In-Zn-O in the amorphous phase (In:Zn at. ratio 1:5), 13 non-hydroxyl O atoms (those within 4 Å of the defect) at interstitial H (charge -1; as a hydroxyl; nearest metals Zn at 2.5 Å, Zn at 2.5 Å, Zn at 2.6 Å, Zn at 2.7 Å and In at 2.9 Å) | r²SCAN (remark: not checked against measurements; a learned potential made the glass; it may ionize in a larger cell; metals trap two of the electrons, and in HSE06 such forms are almost never as stable as charge +1; includes a lasting rearrangement of the glass; without the cell's charged background, about 0.2 eV higher per unit of positive charge) | mean initial-state ΔE_B(O 1s) relative to the same atoms with no defect 0.03 eV
In-Zn-O in the amorphous phase (In:Zn at. ratio 1:3), 10 O atoms (those within 4 Å of the defect) at an O vacancy (charge 0; the missing O was bonded to 2 In and 2 Zn; nearest metals Zn at 1.8 Å, In at 2.2 Å, In at 2.2 Å, Zn at 2.4 Å and Zn at 3.1 Å) | r²SCAN (remark: not checked against measurements; a learned potential made the glass; it may ionize in a larger cell) | mean initial-state ΔE_B(O 1s) relative to the same atoms with no defect 0.10 eV
amorphous mixed oxide of indium, gallium and zinc in the atomic proportions 4:1:1, 12 O atoms (those within 4 Å of the defect) at interstitial H (charge -1; as H on metal; nearest metals Zn at 1.7 Å, In at 1.8 Å, Ga at 2.8 Å, In at 3.3 Å and In at 3.4 Å) | r²SCAN (remark: not checked against measurements; a learned potential made the glass; usually not the lowest form at this charge; without the cell's charged background, about 0.2 eV higher per unit of positive charge) | mean initial-state ΔE_B(O 1s) relative to the same atoms with no defect 0.02 eV